DFT results

Compound; Space group; Functional; Remark; Enthalpy of formation [eV/atom]
Ta4MoS8; P-3m1; LDA; doubtful: it includes the strain energy of another functional's geometry; -1.16